First-principles data

Ti3Nb3Ge4 (Amm2) | DFT-r2SCAN | formation energy per atom: -0.65 eV per atom
Zn$_{2}$NBr(100) surface (Pna2$_{1}$), 15.5 Å film | DFT-PBEsol | specific surface energy: 0.66 J m⁻²
Cu$_{2}$CdSiTe$_{4}$ (Aem2) | PET-MAD-S 1.6 (machine-learned potential) | cell volume per atom: 28.3 A^3/atom
TaRh, (001) surface slab, about 11 Å thick ({0001} on the underlying hexagonal axes), with Co for the outermost Rh | DFT-PBEsol | DOS near E$_{F}$ (about ±0.2 eV): 1.071 states/eV per atom